First-principles data

YSi2NbO8 in I-4m2 | r²SCAN | Debye characteristic temperature from elastic data 695.1 K
MgRuGa in Pmmm, +1.6% biaxial strain in the (100) plane | r2SCAN+rVV10 | average volume per atom 18.2 Å3/atom
ThCr2Si2-type GdIr2Si2, -1% biaxial strain in the (001) plane | rev-vdW-DF2+U+SOC | N(E) within ~0.4 eV of E_F 0.345 states/eV per atom | maximum local spin moment 6.881 Bohr magnetons | largest absolute orbital contribution to an atom's magnetic moment 0.001 Bohr magnetons
1T-vanadium(IV) sulfide in P-3m1 | HSE12 | maximum local spin moment 1.184 Bohr magnetons